{"compound": "corundum (aluminum(III) oxide)", "system": "complex of C incorporated on the O sublattice and C incorporated on the Al sublattice (CO–CAl), charge 0, spin 1/2, about C1 symmetry, nucleus: O with 4 Al at 1.83 to 2.00 Å, 2.6 Å from the atom with the most spin", "method": "DD-PBE0 on HSE06 geometries", "¹⁷O A_iso [MHz]": -31.9, "electron–nuclear dipolar coupling constant T for ¹⁷O (A∥ = A_iso + 2T) [MHz]": -8.82, "¹⁷O NQCC [MHz]": 2.34, "atomic spin population (Voronoi partitioning) [electrons]": 0.053}
{"compound": "monoclinic hafnium(IV) oxide", "system": "complex of Ba incorporated on the Hf sublattice and Ba incorporated on the Hf sublattice (BaHf–BaHf), charge -1, spin 1/2, about C1 symmetry, nucleus: O with 1 O at 2.01 Å, 2 Hf at 2.01 to 2.32 Å and 2 Ba at 2.45 to 2.57 Å, part of the defect and with the most spin", "method": "r2SCAN on HSE06 geometries", "remark": "this charge is never the stable one; in a test radical the isotropic part was over 25% off the all-electron value", "¹⁷O A_iso [MHz]": -95.0, "electron–nuclear dipolar coupling constant T for ¹⁷O (A∥ = A_iso + 2T) [MHz]": -85.3}
{"compound": "HfZrO4", "space_group": "Pc", "system": "N on O's site next to Si on Hf's site, polar orthorhombic phase, Hf and Zr in alternate (001) planes, charge 0, spin 1/2, on the O site with 2 Hf and 1 Zr at a mean 2.11 Å, about C1 symmetry, nucleus: O with 2 Zr at 2.11 to 2.34 Å and 2 Hf at 2.15 to 2.22 Å, 2.9 Å from the atom with the most spin", "method": "DD-PBE0 on HSE06 geometries", "remark": "this charge is never the stable one", "¹⁷O A_iso [MHz]": -6.34, "electron–nuclear dipolar coupling constant T for ¹⁷O (A∥ = A_iso + 2T) [MHz]": -2.92, "¹⁷O NQCC [MHz]": -1.52, "atomic spin population (Voronoi partitioning) [electrons]": 0.017}
{"compound": "alpha-quartz silicon(IV) oxide", "space_group": "P3221", "system": "complex of S incorporated on the O sublattice and C incorporated on the Si sublattice (SO–CSi), charge +1, spin 1/2, about C1 symmetry, nucleus: O with 2 Si at 1.61 Å, 3.17 Å from the atom with the most spin", "method": "HSE06", "¹⁷O A_iso [MHz]": -7.75, "electron–nuclear dipolar coupling constant T for ¹⁷O (A∥ = A_iso + 2T) [MHz]": -2.24, "¹⁷O NQCC [MHz]": -5.35, "quadrupole asymmetry parameter": 0.21, "atomic spin population (Voronoi partitioning) [electrons]": 0.018, "PAW-sphere s spin population of the atom [electrons]": 0.001}
{"compound": "monoclinic zirconium(IV) oxide", "system": "complex of Ge incorporated on the Zr sublattice and C incorporated on the O sublattice (GeZr–CO), charge -1, spin 1/2, on the O site with 4 Zr at a mean 2.21 Å, about C1 symmetry, nucleus: O with 3 Zr at 2.05 to 2.17 Å, 3.09 Å from the atom with the most spin", "method": "r2SCAN on HSE06 geometries", "remark": "this charge is never the stable one; in a test radical the isotropic part was over 25% off the all-electron value", "¹⁷O A_iso [MHz]": -7.81, "electron–nuclear dipolar coupling constant T for ¹⁷O (A∥ = A_iso + 2T) [MHz]": -3.59}
{"compound": "α-quartz germanium(IV) oxide", "space_group": "P3121", "system": "complex of a missing Ge atom and Hf incorporated on the Ge sublattice (VGe–HfGe), charge -1, spin 1/2, about C1 symmetry, nucleus: O with 1 Ge at 1.70 Å and 1 Hf at 2.02 Å, part of the defect, 3.42 Å from the atom with the most spin", "method": "r2SCAN on HSE06 geometries", "remark": "in a test radical the isotropic part was over 25% off the all-electron value", "¹⁷O A_iso [MHz]": 0.07, "electron–nuclear dipolar coupling constant T for ¹⁷O (A∥ = A_iso + 2T) [MHz]": -0.19}